Computed values

## isolated slab with 8 metal-atom layers built from bulk ferroelectric Pca21 HfO2 in the (011) orientation, polar axis c, with 3 H2O taken up on each face per 37 Å² cell
PBEsol on r2SCAN+rVV10 geometries results
remark: not checked against measurements; includes the effect of the field from its faces' net charge
excess energy per surface area (mean of both faces, relative to the crystal and free H2O at 0 K): -0.059 J/m²
energy relative to the bulk monoclinic (P21/c) phase and free H2O at 0 K: 43.0 meV per cation

## a free-standing (011) film of 8 cation layers cut from polar orthorhombic (Pca21) Hf0.5Zr0.5O2, polar axis c, Hf and Zr in alternate planes, with 3 H2O taken up on each face per 37 Å² cell
r2SCAN on r2SCAN+rVV10 geometries results
remark: not checked against measurements; includes the effect of the field from its faces' net charge
excess energy per surface area (mean of both faces, relative to the crystal and free H2O at 0 K): -0.010 J/m²
energy relative to the bulk monoclinic (P21/c) phase and free H2O at 0 K: 51.7 meV per cation